Calculated properties

- Cl_i point defect near the SiO₂-on-Si₃N₄ interface, d = 2.5 Å from interface 2 into a-SiO₂, bonding: 1 N (q = +1), 1 Si (q = -1): HSE06 (remark: one site in one model; its depth differs with its charge; this method missed its lab check; includes rebonding) charge transition level above the a-Si₃N₄ VBM for +1 → 0, at the fixed geometry of the initial charge state 3.62 eV, lattice relaxation energy following the vertical +1 → 0 transition 3.26 eV, ΔQ (+1/0) 7.8 amu^½ Å